A C atom (in C2H5; bonded to 2 H and C, and to Si of the surface) of reacted AlEt3 (split into C4H10Al (on Si) and C2H5 (on Si)) on Si(100)-p(2×2) (clean, buckled dimers) (coverage = 0.85/nm2) was studied in r2SCAN ΔSCF on r2SCAN+rVV10 geometries (remark: its lab check passed, but had no case like this; other products may be lower), where its E<sub>B</sub>(C 1s) (adsorbate-free surface E<sub>vac</sub> = 0, calibrated to one experimental line) equals 288.97 eV.
A C atom (bonded to 3 H and N; one of 6 alike) of intact adsorbed HfCp(NMe2)3 on a-HfO<sub>2</sub> (6.7 OH/nm²) (coverage = 0.84/nm2) was studied in PBEsol ΔSCF on r2SCAN+rVV10 geometries (remark: its lab check passed, but had no case like this; one small patch, and a learned potential made the glass; at best metastable, as a reacted form is lower; a bond of the surface opens), where its E<sub>B</sub>(C 1s) (adsorbate-free surface E<sub>vac</sub> = 0, calibrated to one experimental line) equals 290.14 eV.
Within PBEsol ΔSCF on r2SCAN+rVV10 geometries, a C atom (in a molecule with no bond to the surface; bonded to 2 H, C and Ga; one of 3 alike) of intact adsorbed GaEt3 on a-SiO<sub>2</sub> (4.1 OH/nm²) (coverage = 0.69/nm2) (remark: its lab check passed, but had no case like this; one small patch, and a learned potential made the glass; the surface is metastable, as it has a lower form) is found to have an E<sub>B</sub>(C 1s) (adsorbate-free surface E<sub>vac</sub> = 0, calibrated to one experimental line) of 288.28 eV.
Within RPBE ΔSCF on r2SCAN+rVV10 geometries, a C atom (in C2H5; bonded to 3 H and C) of reacted RuCpEt(CO)2 (split into C7H5O2Ru (on Ru) and C2H5 (on Ru)) on Ru(0001)-(2×2) with 0.25 ML of O in hcp sites (coverage = 0.99/nm2) (remark: its lab check passed, but had no case like this; other products may be lower) is found to have a C 1s core-level binding energy relative to E<sub>F</sub> (calibrated against one experimental peak) of 284.23 eV.